| crystal | space group | functional | calculated electronic band gap [eV] |
|---|---|---|---|
| Tl2CdZnF6 | Fm-3m | HSE06 | 5.25 |